DFT results

indium at the Σ13 (320)[001] symmetric tilt boundary of face-centered cubic Cu, on a Cu site at a distance of 1.3 Å from the grain boundary plane, 1 solute atom per 0.69 nm² of boundary by r2SCAN (remark: this method missed its lab check) -> E_seg relative to a substitutional site in bulk Cu (negative if bound) -0.29 eV